{"formula": "Zr4V3O9(PO4)3(P2O7)", "sg": "P-1", "xc": "r²SCAN", "ρ [g/cm3]": 3.07, "energy above the convex hull of competing phases [meV atom⁻¹]": 8, "E_coh per atom [eV per atom]": 6.20}
{"formula": "hexagonal Ti4AlGeN2", "sg": "No. 187", "xc": "r²SCAN", "ρ [g/cm3]": 5.14, "energy above the convex hull of competing phases [meV atom⁻¹]": 42, "E_coh per atom [eV per atom]": 5.76, "D(E_F) [per eV per atom]": 0.44}
{"formula": "CoSn-type NiIn", "xc": "r²SCAN", "ρ [g/cm3]": 8.46, "energy above the convex hull of competing phases [meV atom⁻¹]": -33, "E_coh per atom [eV per atom]": 3.75, "D(E_F) [per eV per atom]": 0.42}
{"formula": "Tl2Cr2O7", "sg": "C2/c", "measured": "Tl2Cr2O7 (P-1): density = 5.5 g/cm³", "xc": "r2SCAN+rVV10", "ρ [g/cm3]": 5.87, "energy above the convex hull of competing phases [meV atom⁻¹]": -3, "E_coh per atom [eV per atom]": 4.57}
{"formula": "cubic CsRbSn4", "sg": "No. 216", "xc": "r²SCAN", "ρ [g/cm3]": 5.68, "energy above the convex hull of competing phases [meV atom⁻¹]": 162, "E_coh per atom [eV per atom]": 2.54, "D(E_F) [per eV per atom]": 0.56}
{"formula": "InTaN2", "sg": "I-42d", "xc": "r²SCAN", "ρ [g/cm3]": 7.23, "energy above the convex hull of competing phases [meV atom⁻¹]": 306, "E_coh per atom [eV per atom]": 5.54}
{"formula": "monoclinic strontium fluoroberyllate (SrBeF4)", "sg": "No. 14", "xc": "r²SCAN", "ρ [g/cm3]": 3.77, "energy above the convex hull of competing phases [meV atom⁻¹]": -54}
{"formula": "monoclinic ZnGaO(AsO4)", "sg": "No. 15", "xc": "r²SCAN", "ρ [g/cm3]": 5.06, "energy above the convex hull of competing phases [meV atom⁻¹]": 33, "E_coh per atom [eV per atom]": 4.32}
{"formula": "trigonal LuY4In3", "sg": "No. 162", "xc": "r²SCAN", "ρ [g/cm3]": 6.30, "E_coh per atom [eV per atom]": 4.03, "D(E_F) [per eV per atom]": 0.892}
{"formula": "monoclinic tin(II) monofluorophosphate (SnPO3F)", "sg": "No. 9", "xc": "GGA-PBEsol", "ρ [g/cm3]": 3.53}
{"formula": "rhombohedral Li4AgI", "sg": "No. 166", "xc": "optB86b-vdW", "ρ [g/cm3]": 3.55, "D(E_F) [per eV per atom]": 0.36}
{"formula": "Cs2NaS", "sg": "P4/nmm", "xc": "r²SCAN", "ρ [g/cm3]": 2.87, "energy above the convex hull of competing phases [meV atom⁻¹]": 66, "E_coh per atom [eV per atom]": 2.25, "D(E_F) [per eV per atom]": 0.31}
{"formula": "trigonal sodium hexachlorohafnate (Na2HfCl6)", "sg": "No. 162", "xc": "r2SCAN+rVV10", "ρ [g/cm3]": 3.29, "energy above the convex hull of competing phases [meV atom⁻¹]": 23, "E_coh per atom [eV per atom]": 4.04}
{"formula": "CaRu2As2", "sg": "I4/mmm", "xc": "GGA-PBEsol", "ρ [g/cm3]": 7.36, "D(E_F) [per eV per atom]": 0.30}
{"formula": "orthorhombic CaTa2N4", "sg": "No. 62", "xc": "r²SCAN", "ρ [g/cm3]": 9.16, "energy above the convex hull of competing phases [meV atom⁻¹]": -40, "E_coh per atom [eV per atom]": 6.71}
{"formula": "cubic Hg3Tl", "sg": "No. 221", "xc": "GGA-PBEsol", "ρ [g/cm3]": 13.31, "D(E_F) [per eV per atom]": 0.26}
{"formula": "rhombohedral cesium tin trichloride (CsSnCl3)", "sg": "No. 160", "measured": "CsSnCl3 (monoclinic, P21/c): density = 3.45 g/cm³ (single crystal, directly measured density)", "xc": "r2SCAN+rVV10", "ρ [g/cm3]": 3.50, "energy above the convex hull of competing phases [meV atom⁻¹]": 27, "E_coh per atom [eV per atom]": 3.33}
{"formula": "trigonal Tc2Al3", "sg": "No. 164", "measured": "density = 6.022 g/cm³ (X-ray)", "xc": "r2SCAN+rVV10", "ρ [g/cm3]": 5.61, "energy above the convex hull of competing phases [meV atom⁻¹]": 348, "E_coh per atom [eV per atom]": 5.05, "D(E_F) [per eV per atom]": 0.78}
{"formula": "TeCl", "sg": "R-3m", "xc": "r2SCAN+D4", "ρ [g/cm3]": 4.61, "energy above the convex hull of competing phases [meV atom⁻¹]": 126}
{"formula": "rhombohedral KMg2Cd2As3", "sg": "No. 166", "xc": "GGA-PBEsol", "ρ [g/cm3]": 4.44}
{"formula": "cubic PtSnGe", "sg": "No. 216", "xc": "GGA-PBEsol", "ρ [g/cm3]": 10.54, "D(E_F) [per eV per atom]": 0.37}
{"formula": "stibnite (Sb2S3)", "sg": "Pnma", "measured": "density = 4.63 g/cm³ (stibnite, specific gravity of mineral), cohesive energy = 3.12 eV per atom (heats of formation)", "xc": "r²SCAN", "ρ [g/cm3]": 4.35, "energy above the convex hull of competing phases [meV atom⁻¹]": -55, "E_coh per atom [eV per atom]": 3.09}
{"formula": "K2WCl6", "sg": "I4/mmm", "xc": "r2SCAN+rVV10", "ρ [g/cm3]": 3.40, "energy above the convex hull of competing phases [meV atom⁻¹]": -24, "E_coh per atom [eV per atom]": 3.70}
{"formula": "rhombohedral Li4CdAs2", "sg": "No. 160", "xc": "r2SCAN+rVV10", "ρ [g/cm3]": 4.11, "E_coh per atom [eV per atom]": 2.70}